Calculated properties

Sc-V compound ScV2 (P6/mmm), under biaxial strain of +3% in the (0001) plane | LDA | average DOS within approximately ±0.2 eV of the Fermi level: 1.172 states/eV per atom | average Fermi velocity: 2.513 10⁵ m/s | E(ε) − E(0): 20.44 meV atom⁻¹ | average in-plane stress (σxx + σyy)/2 (tensile > 0): 7.035 GPa